Compound	Symmetry	System	Theory	Remark	Result	experiment
trigonal Sm18Si4As17	P-3m1, No. 164	-	r²SCAN	4f moments left out	net magnetic moment μ 0.00 Bohr magnetons per atom	-
monoclinic Li6Bi7Te14	P2/m, No. 10	-	r2SCAN+rVV10	-	theoretical minimum direct energy gap 0.37 eV	-
(10-10)-oriented trigonal Mg3Al14O24 surface	P-3m1, No. 164	-	r²SCAN	-	VBM depth below vacuum 6.46 eV	-
cubic NaBa8Al12SbO24	Pm-3m, No. 221	-	r²SCAN	-	formation energy -3.12 eV/atom	-
monoclinic La8Bi7O28(AsO4)	P2, No. 3	-	r²SCAN	-	net magnetic moment μ 0.00 Bohr magnetons per atom	-
orthorhombic CuInSe2	Pbam, No. 55	-	r2SCAN+rVV10	-	Wulff-shape surface energy Σγ_hkl A_hkl/ΣA_hkl 0.41 J/m^2; proportion of the equilibrium particle surface occupied by the dominant facet type 47 %; flatness of the Wulff construction 2; elongation of the equilibrium crystal habit 1.02; Wulff shape sphericity Ψ 0.84; 5 nm particle formation energy -0.413 eV/atom	-
orthorhombic LiMgInS3	Imm2, No. 44	-	r2SCAN+rVV10	-	net magnetic moment μ 0.00 Bohr magnetons per atom	-
orthorhombic CsSbS6	Pmn2_1, No. 31	-	r2SCAN+rVV10	-	net magnetic moment μ 0.00 Bohr magnetons per atom	-
tetragonal CaSiAs2	I-42d, No. 122	-	r²SCAN	-	volume 24.1 Å3/atom	-
tetragonal Sr4Ga2HfWO12	P4/m, No. 83	-	r²SCAN	-	formation energy -2.95 eV/atom	-
tetragonal LiMg2Pd2	I4/mmm, No. 139	-	r²SCAN	-	formation energy -0.48 eV/atom	-
Ti7Ir6Pt3N3	Pm-3m	(100) surface	r²SCAN	-	surface energy per unit area 2.08 J/m^2	-
Cu16Cd7PdSi8Te8S24	Cm	-	r2SCANh	-	theoretical E_gap 0.60 eV	-
triclinic K12Ti11RuS30	P1, No. 1	-	r2SCANh	-	formation energy -1.51 eV/atom	-
rhombohedral BaHfAs2	R-3m, No. 166	-	r²SCAN	-	bulk modulus K 70 GPa	-
orthorhombic-I ZrO2	Pbca	-	HSE	-	theoretical E_gap 5.38 eV	ZrO2 (phase not stated): band gap 5.6 eV
Ca8Ga15AlO32	Pm	-	r²SCAN	-	volume 10.2 Å3/atom	-
tetragonal K4Bi2H	P4_2/mbc, No. 135	-	r²SCAN	-	volume 36.7 Å3/atom	-
hexagonal HfSb	P6_3/mmc, No. 194	-	r2SCAN+rVV10	-	volume 24.5 Å3/atom	-
Pb2ThO4	R-3m	-	r²SCAN	-	bulk modulus K 31 GPa	-
tetragonal AlN	P4_2/mnm, No. 136	-	LDA	-	shear modulus 100 GPa; Young's modulus 257 GPa	AlN (P63mc): shear modulus 131 GPa (ceramic, average over several tests, plate impact tests), Young's modulus 308 GPa (ceramic, 298 K, dense)
orthorhombic ZnO	Pmmn, No. 59	-	HSE	-	theoretical E_gap 2.56 eV	ZnO (phase not stated): band gap 3.2 eV (near room temperature)
trigonal Ir3Be2Al	P-3m1, No. 164	-	r²SCAN	-	mass density 14.64 g/cm^3; decomposition energy ΔE_d (compound minus competing phases) 30 meV atom⁻¹; E_coh 6.16 eV/atom; electronic DOS g(E_F) 0.37 per eV per atom	-
Sr4Sb2O	I-42d	-	HSE	-	theoretical E_gap 1.12 eV	-
rhombohedral ordered GeSe0.5S0.5	R3m, No. 160	-	r2SCAN+rVV10	-	bulk modulus K 34 GPa	-
monoclinic Ba4Sr2C9	C2/m, No. 12	-	r2SCAN+rVV10	-	mass density 4.80 g/cm^3; decomposition energy ΔE_d (compound minus competing phases) 13 meV atom⁻¹; E_coh 5.63 eV/atom	-
Mo3Sb	Pm-3n	-	r2SCAN, with faces that a learned potential relaxed and DFT didn't	-	5 nm particle formation energy from slabs optimized with a machine learning potential rather than DFT 0.399 eV/atom	-
(100)-oriented monoclinic SrCaBiTaO6 surface	P2_1, No. 4	-	r²SCAN	-	surface energy per unit area 0.91 J/m^2	-
trigonal Ge2TeO6	P31m, No. 157	-	r2SCAN+D4	-	formation energy -1.51 eV/atom	-
(21-31)-oriented rhombohedral Y2Ru3Ir surface	R-3m, No. 166	-	r²SCAN	-	surface energy per unit area 2.10 J/m^2	-
CsTa2O5F	Pna21	-	r²SCAN	-	shear modulus 69 GPa; Young's modulus 168 GPa	-
(110)-oriented orthorhombic OsAlSb surface	Cmce, No. 64	-	r2SCAN+rVV10	-	surface energy per unit area 1.09 J/m^2	-